Within HSE03+SOC, Zr3TiNb2Sn2Pb (Amm2) (remark: doubtful: it includes the strain energy of another functional's geometry) is found to have a Zr3Ti3Sn2Pb–Zr3Nb3Sn2Pb mixing energy (P-62m endmembers as reference) of -17.08 meV/atom.
Zr3Ti2NbSn2Pb (Amm2) was studied in DFT (LDA) (remark: doubtful: it includes the strain energy of another functional's geometry), where its Zr3Ti3Sn2Pb–Zr3Nb3Sn2Pb mixing energy (P-62m endmembers as reference) equals -17.82 meV/atom.